Computed values

- Mg$_2$YAg in Cmcm, orthorhombic, $\mathrm{Sc_{Y}}$, 1 in every 8 substituted: r²SCAN lattice parameter a 4.192 angstrom, unit cell dimension b 10.63 angstrom, lattice parameter c 8.301 angstrom, average distance from the dopant site to its 13 nearest neighbors 3.307 angstrom, atomic volume change ΔΩ/Ω$_0$ -0.840 %
- RbSrCl₂Br in P4/mbm, no. 127, (100) surface, slab thickness = 11.4 Å: WC (remark: doubtful: it includes the strain energy of another functional's geometry) γ$_{surf}$ 0.26 J m⁻²
- TeSe2, Cl substituting for Se in a sheet, 1 in 24: r²SCAN (remark: doubtful) EA 4.90 eV
- CaIrPtSi$_2$ in P4/nmm, tetragonal: rMS-RPBEl electronic DOS in a window of about ±0.4 eV centered on the Fermi energy 0.355 states/eV per atom
- MoReS3Se in Cm: r²SCAN+D3(BJ) (remark: doubtful: the average over energy may be far from the value at the Fermi level itself, and can even change the other way) electronic DOS in a window of about ±0.4 eV centered on the Fermi energy 0.417 states/eV per atom
- Ba2MgRuO6 in Fm-3m: PBEsol+DMFT (remark: not the ground state) maximum dynamically screened moment of a d shell in the paramagnetic state 1.299 μB, largest instantaneous d-shell magnetic moment 2.036 μB
- HfZr$_3$N in Pm-3m, cubic, neutral $\mathrm{V_{Hf}}$, supercell of 40 atoms: SCAN+rVV10 electronic DOS in a window of about ±0.4 eV centered on the Fermi energy 0.802 states/eV per atom
- TiTaMo$_2$ in P4mm, tetragonal: HSE06 calculated band-gap energy 0.00 eV
- In$_3$GaAl$_2$N$_6$ in C2, monoclinic: HSE06 minimum interatomic distance 1.883 angstrom
- Ca$_3$Ni$_2$Zn$_2$Sb$_4$ in P-3m1, trigonal, $\mathrm{Hg_{Zn}}$, 1 in every 6 substituted: HSE06 electronic DOS in a window of about ±0.4 eV centered on the Fermi energy 0.421 states/eV per atom
- KFeS$_3$ in R-3m, rhombohedral: PBEsol enthalpy of formation -0.60 eV atom⁻¹
- WCr$_2$(10-10) in P6$_3$/mmc, hexagonal, 8.2 Å thin film: r²SCAN+rVV10 work function Φ 4.63 eV
- Ti$_3$CN$_2$ in P2$_1$/m, monoclinic: rev-vdW-DF2 electronic DOS in a window of about ±0.4 eV centered on the Fermi energy 0.365 states/eV per atom
- Pd4Cu5 in I4/mmm, (110) surface, 11.3 Å film: HSE06 work function Φ 4.64 eV
- copper trifluoride, neutral $\mathrm{V_{Cu}}$ in a sheet, supercell of 32 atoms: r²SCAN+D3(BJ)-ATM EA 9.17 eV
- HgGa4Sb4Te in R3m, Bi substituting for Sb (site 3 of 4), 1 in 16: HISS+SOC calculated maximum gap around the Fermi energy 0.376 eV, calculated HOMO-LUMO gap 0.376 eV